{"formula": "L12 YPt3", "sg": "Pm-3m", "xc": "GGA-PBEsol", "resistivity ρ at 300 K [uOhm cm]": 14}
{"formula": "Cs2NaBiBr6", "sg": "I4/m", "xc": "r2SCAN+rVV10", "net magnetic moment μ [Bohr magnetons per atom]": 0.0}
{"formula": "Pb3S2I2", "sg": "R-3m", "xc": "HSE", "calculated minimum direct energy gap [eV]": 1.55, "calculated band gap with SOC [eV]": 0.94}
{"formula": "TiRh5Ir4", "sg": "P4/mmm", "xc": "r²SCAN", "calculated energy band gap [eV]": 0.0}
{"formula": "BaLa2S4", "sg": "I-42d", "xc": "r²SCAN", "electron density-of-states effective mass [mₑ]": 0.83, "minimum directional electron effective mass [mₑ]": 0.75, "m*_e along the heaviest axis [mₑ]": 1.06, "energy separation to the next conduction band at the CBM [eV]": 0.05, "density of states effective mass of holes m_dh [mₑ]": 2.83, "hole effective mass in the lightest direction [mₑ]": 0.88}
{"formula": "NiSiSe", "sg": "Pca2_1", "xc": "r²SCAN", "remark": "without LO-TO splitting", "highest phonon wavenumber at q = 0 (without LO–TO splitting) [cm^-1]": 379}
{"formula": "BN", "sg": "Amm2", "xc": "r2SCAN+D4", "minimum optical vibrational frequency [cm^-1]": 314, "frequency of the highest optical mode at the Γ point (LO–TO splitting included) [cm^-1]": 1601, "total width of the hyperbolic bands [cm^-1]": 452}
{"formula": "TiGeO4", "sg": "I-4", "xc": "r²SCAN", "volume per atom [A^3/atom]": 20}
{"formula": "BaCu2Zn", "sg": "R-3m", "case": "wavelength: 555, thickness: 10", "xc": "GGA-PBEsol", "colour coordinate b*": 5, "C* value in CIELAB colour space": 6, "solar absorptivity of a planar surface [%]": 36, "daylight transmittance at a film thickness of 10 nm [%]": 40, "hyperbolic window width ΔE [eV]": 0.00, "polarization-dependent reflectance difference (555 nm) [points]": 23}
{"formula": "Ra2IBrF2", "sg": "P4/nmm", "xc": "HSE", "calculated minimum direct energy gap [eV]": 5.05}
{"formula": "LaAcO2Te", "sg": "Cmmm", "xc": "r2SCAN, averaged at 300 K", "direction-averaged hole mass [mₑ]": 0.80}
{"formula": "TlSeCN", "sg": "Pbcm", "xc": "r2SCAN+rVV10", "remark": "without LO-TO splitting", "highest phonon wavenumber at q = 0 (without LO–TO splitting) [cm^-1]": 2062}
{"formula": "alpha-MgAgSb", "case": "temperature: 300", "xc": "Boltzmann equation in PET-MAD, on a structure that the potential relaxed and DFT didn't", "average phonon linewidth-to-frequency ratio at 300 K from the Boltzmann transport equation with a machine-learned interatomic potential [%]": 11.2}
{"formula": "KAlF4", "sg": "R-3m", "case": "no spin", "xc": "r²SCAN", "crystallographic density D_x [g cm⁻³]": 2.48, "cohesive energy E_c [eV/atom]": 4.87}
{"formula": "VSbO4", "sg": "Cc", "xc": "r²SCAN", "net magnetic moment μ [Bohr magnetons per atom]": 0.0}
{"formula": "Mg2Pd", "sg": "Pnma", "xc": "GGA-PBE", "volume per atom [A^3/atom]": 18}
{"formula": "proustite (Ag3AsS3)", "xc": "r2SCAN+rVV10", "crystallographic density D_x [g cm⁻³]": 5.62, "decomposition energy (negative if stable) [meV/atom]": -3, "cohesive energy E_c [eV/atom]": 3.27, "measured": "density = 5.6 g/cm³ (proustite, specific gravity, rounded)"}
{"formula": "IrSbS", "sg": "Pmn2_1", "case": "temperature: 300", "xc": "Boltzmann equation in PET-MAD, on a structure that the potential relaxed and DFT didn't", "average lattice thermal conductivity at 300 K from the Boltzmann transport equation with a machine-learned potential [W/m·K]": 29.08, "lattice thermal conductivity (LTC) along the highest-LTC direction, MLFF-based BTE, 300 K [W/m·K]": 35.35, "lowest directional lattice thermal conductivity at 300 K from the Boltzmann transport equation with a machine-learning interatomic potential [W/m·K]": 25.77, "ratio of κ_L along the most conductive direction to that along the least conductive at 300 K (Boltzmann transport, ML interatomic potential)": 1.37, "Tr(κ_L)/3 of the isotope-pure crystal at 300 K from the phonon Boltzmann equation with an ML interatomic potential [W/m·K]": 29.63, "average phonon linewidth-to-frequency ratio at 300 K from the Boltzmann transport equation with a machine-learned interatomic potential [%]": 0.3}
{"formula": "AcAl2Si2", "sg": "P-3m1", "xc": "GGA-PBEsol", "net magnetic moment μ [Bohr magnetons per atom]": 0.0}
{"formula": "NaHf2S4", "sg": "P2/m", "xc": "r2SCAN+rVV10", "transport spin polarisation P_t (negative for minority spin) [%]": 0.0, "root-mean-square Fermi speed ⟨v_F²⟩^(1/2) [10⁵ m/s]": 5.36, "minimum plasma energy ħω_p over all directions [eV]": 1.03, "ρλ [10⁻¹⁶ Ω m²]": 25.3, "resistivity–mean free path product along the most favorable axis [10⁻¹⁶ Ω m²]": 16.5, "ρ × λ (worst-case axis) [10⁻¹⁶ Ω m²]": 227.2}
{"formula": "tetragonal CsAuI3 perovskite", "sg": "I4/mmm", "xc": "r2SCAN+rVV10", "crystallographic density D_x [g cm⁻³]": 5.83, "decomposition energy (negative if stable) [meV/atom]": -48, "cohesive energy E_c [eV/atom]": 2.61}
{"formula": "Na2SrSnS4", "sg": "Fmm2", "xc": "r2SCAN+rVV10, an upper bound", "energy gain from the polar distortion [meV/atom]": 104.1, "barrier height ΔE for switching the polarization from +P to −P [meV/atom]": 104.1}
{"formula": "L12-ordered AgAu3", "xc": "r²SCAN", "volume per atom [A^3/atom]": 17}
{"formula": "CoPS", "sg": "Pmn2_1", "xc": "DD-r2SCANH", "calculated energy band gap [eV]": 0.8, "measured": "CoPS (pyrite-type derivative, tetragonal): band gap = 0.4 eV (298 K)"}
{"formula": "half-Heusler ZrIrAs", "xc": "r²SCAN", "formation energy from the elements [eV/atom]": -1.1}
{"formula": "Na2CdTiS4", "sg": "I-4", "xc": "r²SCAN", "r2SCAN electronic dielectric constant": 4.49}
{"formula": "HgGa2Te2Cl4", "sg": "P2/m", "xc": "optB86b-vdW", "formation energy from the elements [eV/atom]": -0.8}
{"formula": "Y2Ti3O9", "sg": "P2_1/m", "xc": "r²SCAN", "formation energy from the elements [eV/atom]": -3.6}
{"formula": "Zn8Ga", "sg": "R-3m", "xc": "r²SCAN", "crystallographic density D_x [g cm⁻³]": 7.42, "decomposition energy (negative if stable) [meV/atom]": 30, "cohesive energy E_c [eV/atom]": 1.59, "density of states at the Fermi level [per eV per atom]": 0.19}
{"formula": "ThBiAs", "sg": "I4/mmm", "xc": "r2SCAN+rVV10", "volume per atom [A^3/atom]": 28}
{"formula": "La2GaSiH3", "sg": "Amm2", "xc": "r²SCAN", "crystallographic density D_x [g cm⁻³]": 5.62, "cohesive energy E_c [eV/atom]": 3.93, "density of states at the Fermi level [per eV per atom]": 0.096}
{"formula": "Pd6SiAs2", "sg": "P-62m", "xc": "PBEsol with the coupling to phonons", "Sommerfeld constant γ [mJ/(mol K²)]": 14.73}